Task: estimate the ωB97M-V//r²SCAN+rVV10 result for HfCp(NMe2)3 adsorbed on bare rutile TiO2(110) (coverage 0.87 per nm², reacted: split into HfC9H17N2 (on O and Ti) and C2H6N (on Ti), 1 Hf-N bond opened) (remark: not checked against measurements; depends on the slab's thickness; other products may be lower).
Answer: adsorption energy of the reacted state relative to the gas-phase molecule (negative if exothermic) -3.14 eV

Task: estimate the rev-vdW-DF2 result for Mo((CH3)3CN)2(C2H5)Cl adsorbed on Mo(110) (remark: a bond is so stretched that an adsorbate may be little more than its pieces; some starts fell apart, so it may be short-lived).
Answer: net charge of the adsorbed species by Bader analysis -1.52 e, work function change upon adsorption at one adsorbate per 1.75 nm² -0.98 eV and highest adsorbate normal-mode frequency (harmonic approximation) 3025 cm^-1

Task: estimate the r²SCAN + Boltzmann transport with a constant mean free path result for SrHg$_{2}$Sn$_{2}$ in #12 (r²SCAN geometry, b < c < a setting) (remark: not checked against measurements).
Answer: orbital MR (B ⊥ I, Bλ = 100 T nm, three-axis average) 3.8 %, orbital MR (B ⊥ I, Bλ = 1000 T nm, three-axis average) 97 %, longitudinal orbital magnetoresistance Δρ/ρ at Bℓ = 100 T nm, averaged over three axes 1.8 % and longitudinal orbital magnetoresistance Δρ/ρ at Bℓ = 1000 T nm, averaged over three axes 30 %

Task: estimate the DFT-HSE06 result for the oxygen vacancy complexed with hydrogen in the vicinity of the interface of amorphous Al$_{2}$O$_{3}$ with bixbyite-type In$_{2}$O$_{3}$(001) (1.9 Å into the a-Al$_{2}$O$_{3}$ from interface 1) (remark: one site in one model; the passivant doesn't stay bonded at the defect; its depth differs with its charge).
Answer: total spin moment in charge state +3 0.00 μB, distance from the H atom to its nearest bonded neighbor, O, in the +3 charge state 0.969 Å and intrinsic atomic orbital (IAO) partial charge of H in charge state +3 0.40 e

Q: What does B3LYP-D4/C-PCM give for the second transition state in the aqueous cleavage of the Si-O bond of Si(OSi(OH)3)2(OH)-OSi(OH)3 (a cluster model of SiO2) by OH⁻ (3 further explicit waters, etchant at 1 mol/L, associative path; at this point: H transfer)?
A: The Si-O bond distance (bond to the leaving group) is 1.771 Å and the abs(ν$_{imag}$) is 595 cm^-1.

Task: estimate the PBE0-D3(BJ)/SMD//B3LYP-D4 with no outer waters result for the ligand substitution [Ce(HO$_{2}$)$_{2}$(H$_{2}$O)$_{5}$]²⁺ + HO$_{2}$⁻ ⇄ [Ce(HO$_{2}$)$_{3}$(H$_{2}$O)$_{4}$]⁺ + H$_{2}$O in aqueous medium (ligand, in any protonation state: peroxide) (remark: the same calculation in ωB97M-V/SMD missed its lab check; the method's mean absolute error on like measurements is 8.8 log units).
Answer: log K for binding at 25 °C 20.0

Task: estimate the PBE0-D3(BJ)/SMD//B3LYP-D4 result for Ga-O bond cleavage by HCl in aqueous solution in Ga(OH)$_{2}$(H$_{2}$O)-OIn(OH)$_{2}$(H$_{2}$O) (a cluster model for In, Ga, Zn or Sn oxides such as IGZO or ITO) (extra explicit H2O: 3, etchant: 1 mol/L, preassociated, pathway: metal binds incoming ligand first) (remark: this method missed its lab check; includes the metal's uptake of water; the metal may hold too few waters; forms with a further bridge, which can be much lower, were left out).
Answer: free energy of the pre-reaction complex with respect to the isolated reactants at 25 °C -81.3 kJ/mol, Gibbs energy with respect to the infinitely separated reactants of the intermediate with the bond intact and a new group other than water coordinated to the metal at 25 °C -77.2 kJ/mol and relative Gibbs energy of the post-reaction complex (25 °C, separated reactants as zero) -63.1 kJ/mol

Q: What does r²SCAN ΔSCF on r²SCAN+rVV10 geometries give for a surface O atom (bonded to Si, and to Hf of the adsorbate; 0.3 Å below the adsorbate-free surface's top heavy atom) beside the adsorbed product of the step O-HfCl3* + MeOH → O-HfCl2(OMe)* + HCl (earlier: HfCl4 binds at O-H and loses Cl as HCl) on (101) surface of α-cristobalite SiO$_{2}$ with a single-silanol density of 4.9 nm⁻² (coverage 0.61 × 10¹⁴ cm⁻²) (remark: its lab check passed, but had no case like this; the product may have lower forms)?
A: The binding energy E$_{b}$ of the oxygen 1s level with respect to the vacuum level of the surface without adsorbates (calibrated to one measured line) is 537.10 eV, the ΔE$_{B}$(O 1s) relative to the substrate line is -0.87 eV, the initial-state contribution to the O 1s core-level shift relative to the substrate peak is -0.27 eV and the screening component of the substrate-referenced oxygen 1s binding-energy shift is -0.60 eV.

Task: estimate the optB88-vdW//r²SCAN+rVV10 result for dichlorobis(cyclopentadienyl)hafnium adsorbed on a full inhibitor layer of acetylacetone (enol) (bound by Hacac + NH2* → C5H7O2* + NH3; 3.4 per nm²), less one molecule per cell, on a-Si$_{3}$N$_{4}$ with 4.3 NH$_{2}$/nm² and 4.3 NH/nm² (in-plane cell area 1.16 nm²) (remark: not checked against measurements; one patch of a glass that a learned potential made; the slab has a lower form).
Answer: non-dissociative adsorption energy (negative if bound) -1.27 eV

Task: estimate the rev-vdW-DF2 result for N2O adsorbed on bare Rh(111) (coverage 1.01 per nm², intact) (remark: at best metastable, as a reacted form is lower in r2SCAN+rVV10).
Answer: shortest adsorbate–surface N–Rh distance 1.98 Å

Q: What does rev-vdW-DF2 give for loss of one Cl atom from adsorbed SiBr$_{3}$Cl to the surface, forming SiBr$_{3}$* and Cl*, on Si-terminated MoSi$_{2}$(112) in the tetragonal phase (remark: not checked against measurements)?
A: The ΔE of reaction with adsorbates at infinite separation is -1.52 eV.

Q: What does DFT-r2SCAN give for V_O near the a-SiO$_{2}$/a-InGaZnO$_{4}$ interface, model 2 (1.8 Å into the amorphous SiO2 from interface 1, total charge 0, reaction: Si-Si + H2O → Si-OH + H-Si) (remark: one path at one site in one model; the bonds that change differ from those named; may include a change elsewhere in the stack; more than one step, with one saddle converged; not checked against measurements)?
A: The forward activation energy is 0.40 eV and the reverse barrier is 2.67 eV.

Task: estimate the r²SCAN+rVV10 result for an adatom of Ga on free-standing monolayer GaS.
Answer: charge state with the lowest formation energy at midgap E$_{F}$ 1 e

Q: What does HSE06 on r²SCAN+rVV10 geometries give for wurtzite AlN doped with 8.33% Lu on the cation sites ((0001) thin film, +1% epitaxial strain, one Al$_{44}$Lu$_{4}$N$_{48}$ SQS supercell, lowest unconstrained path found for ferroelectric switching of 48 f.u.) (remark: not checked against measurements)?
A: The ΔE$_{sw}$ (switching barrier) is 73.5 meV per formula unit.

Task: estimate the ωB97X-D3(BJ) result for the gas-phase reaction HCl + SiF(OSiH3)3 → HF + SiCl(OSiH3)3 (second reactant: a molecular model of a fluoride; surface modeled: silica).
Answer: entropy of the singlet transition state relative to the separated reactants at 298 K and 1 bar -159.1 J/(mol K) and ΔZPVE from the separated reactants to the singlet TS 7.8 kJ/mol

Task: estimate the r²SCAN with a full core hole result for an O atom (neighbours Ga at 1.85 Å (which has 4 O), Ga at 1.99 Å (4 O), Zn at 1.99 Å (4 O), In at 2.37 Å (5 O); 2.45 Å from the defect) at an O vacancy (charge 0; the missing O was bonded to 2 In and 1 Ga; nearest metals In at 1.6 Å, Ga at 1.9 Å, In at 2.0 Å, Ga at 3.2 Å and Ga at 3.2 Å) in a-In–Ga–Zn–O with cation ratio In:Ga:Zn = 1:3:2 (remark: such values missed their lab check; a learned potential made the glass).
Answer: O K-edge XAS onset shift vs. the same atom in the defect-free structure -0.74 eV and O K-edge XAS centroid shift vs. the same atom in the defect-free structure -0.04 eV